DFT results

DFT (PBEsol) predicts that the (100) surface plane of Sr<sub>3</sub>BaSb<sub>2</sub>O (#107) (thickness t = 9.9 Å) has a specific surface energy of 0.71 J m⁻². HSE06 hybrid DFT predicts that a magnesium dopant on a barium site (Mg<sub>Ba</sub>) in cubic ZrBaO<sub>3</sub> (1 out of 8) has a calculated largest energy gap near the Fermi level of 5.010 eV and a calculated occupied-unoccupied gap of 5.010 eV. Experimentally, undoped ZrBaO3 (cubic perovskite, Pm-3m) has a band gap of 5.3 eV. r2SCAN meta-GGA gives the (010) surface plane of LaSrO<sub>4</sub> (#8) (thickness t = 8.1 Å) an avg. NN distance r<sub>NN</sub> of 1.976 angstrom, a distance between the top and bottom atomic planes of the slab of 6.211 angstrom and a closest atom–atom distance of 1.345 angstrom. BLYP gives the (110) surface of RuB2 (Pmmn) (4.9 Å film) a N(E) within ~0.2 eV of E<sub>F</sub> of 0.410 states/eV per atom. r2SCAN+SOC predicts that Ni<sub>6</sub>SiSb (#123) has a N(E) within ~0.4 eV of E<sub>F</sub> of 0.630 states/eV per atom. PET-OMat-S (machine-learned potential) gives VRu3Te6 (R-3) an arithmetic mean of the Voigt and Reuss shear moduli of 42.75 GPa, a Young's modulus E in the Hill approximation of 108.5 GPa, an elastic stiffness c11 of 135.1 GPa, an elastic stiffness c12 of 50.64 GPa, an elastic stiffness c13 of 58.27 GPa and an elastic stiffness c33 of 103.4 GPa. HISS gives the (010) surface plane of PbAg<sub>2</sub>Br<sub>4</sub> (#12) (thickness t = 11.2 Å) a calculated band gap of 3.22 eV. r2SCAN+rVV10 predicts that a tin dopant on a thallium site (Sn<sub>Tl</sub>) in Tl<sub>2</sub>AgPdCl<sub>6</sub> (#225) (1 out of 8) has a N(E) within ~0.4 eV of E<sub>F</sub> of 0.254 states/eV per atom. vdW-DF2 gives the (010) surface of KO3I (P21/m) (12.7 Å film) a calculated smallest valence-to-conduction band gap at the same k-point of 3.403 eV. Experimentally, bulk KO3I (P1) has an optical gap of 4.02 eV (single crystal, 298 K, optical absorption edge). HSE06 hybrid DFT predicts that BaSiSe3 (C2/m) has a calculated band gap of 3.11 eV. r2SCAN meta-GGA predicts that an arsenic dopant on a nitrogen site (As<sub>N</sub>) in MgGeN<sub>2</sub> (#122) (1 out of 20) has a substitutional energy of 3.04 eV. HSE06 hybrid DFT gives the (110) surface plane of NbFr<sub>2</sub>Br<sub>6</sub> (#225) (thickness t = 11.4 Å) a WF of 4.40 eV.